formula & symmetry & system & method & remark & result \\
\hline
low quartz (O$_2$Si) & - & B substitutional on Si (B$_{\mathrm{Si}}$), M$_{tot}$ = 2 μ_B at q = +1, M$_{tot}$ = 1 μ_B at q = 0, metastable state at q = +1 & r²SCAN & the same atoms are lower as another defect; one charge would lose its carrier to a band; one vibration describes it poorly; from an extrapolated curve; such barriers missed their lab check, and real ones can be far lower & Marcus capture barrier (hole capture at charge 0) 0.20 eV \\
monoclinic HfO$_2$ & P2$_1$/c, No. 14 & H–N complex (H$_{\mathrm{i}}$–N$_{\mathrm{O}}$), at the O site with 4 Hf neighbors (average distance 2.20 Å), spin moment 1 μB in the -1 charge state and 0 μB in the -2 charge state, with the -1 charge state in a metastable structure & DD-r2SCAN & one charge is never the lowest (negative U); the pair isn't bound at some charges; the host also self-traps holes; such barriers missed their lab check, and real ones can be far lower & Marcus capture barrier (hole capture at charge -2) 0.26 eV \\